First-principles data

When cubic TiS2 [Fd-3m, No. 227] is calculated with r²SCAN, the G_VRH is 34.02 GPa, the VRH Young's modulus is 84.25 GPa, the elastic stiffness constant C11 is 86.91 GPa, the elastic stiffness constant C12 is 37.04 GPa, the elastic stiffness constant C44 is 41.89 GPa and the VRH Poisson's ratio is 0.238.
When trigonal ordered K0.5Li0.5S [P3m1, No. 156] is calculated with r²SCAN, the directional harmonic mean hole mass ⟨1/m_h*⟩⁻¹ is 1.234 m_0.
We ran PBE+SOC on tetragonal yttrium palladium indium germanide (Y2PdInGe4) [P4/mmm, No. 123] and found that its density of states N(E) averaged over approximately E_F ± 0.2 eV is 0.469 states/eV per atom.
We ran RPBE on Heusler LiAg2In (uniaxial strain ε = +1% along [111]) and found that its computed band gap is 0.0 eV.
When tetragonal copper oxide (CuO) [P4_2/mmc, No. 131] (+0.5% (001) biaxial strain) is calculated with PET-OMat-S (machine-learned potential), the frequency of the lowest Γ-point optical mode (negative values denote imaginary frequencies) is 166.5 cm^-1.
When rock-salt CaS [Fm-3m, No. 225] (+2.4% (111) biaxial strain) is calculated with AM05, the static k value is 13. In experiments on unstrained CaS (Fm-3m), the static permittivity is 9.3.
We ran GGA-PBE on monteponite (CdO) (remark: doubtful) and found that its longitudinal sound velocity v_l (polycrystalline) is 4.894 km s⁻¹, its v_t (polycrystal) is 2.402 km s⁻¹ and its θ_D^el is 335.9 K. Measurements on it find a Debye temperature of 255 K (NaCl type, 298 K, diffraction, X-ray Debye-Waller factors).
When an atomically thin sheet of ordered SnSeTe0.25S0.75 (with the lattice vectors of Zr4Se4TeS3) is calculated with GGA-PBEsol, the valence band maximum below the vacuum level is 5.8 eV.